According to r²SCAN+rVV10 with HSE06 band edges, a tetragonal CoGa₃(001) contact to zinc-blende AlSb(100) (remark: this method failed a lab check: a barrier's change between two metals on one substrate) has an electron barrier of 1.30 eV and a hole barrier of 0.254 eV.
At the r²SCAN+rVV10 level, cubic ZnSe(110) grown on SiO₂(100) [P4₁2₁2] shows a shortest distance across of 1.84 Å.
According to r²SCAN, Al₃Os₄Ta (Pmma, no. 51) has a theoretical band gap of 0.00 eV.
According to vdW-DF-cx, Ti₂N₂S (P3̄m1, no. 164) (treated as non-magnetic) has a formation energy of -1.54 eV per atom.